Simulation summary

According to DFT-HSE06, the neutral P vacancy in BaMgPF [No. 129] (64-atom supercell) (remark: doubtful) has a net spin magnetic moment per cell of 1 μ_B.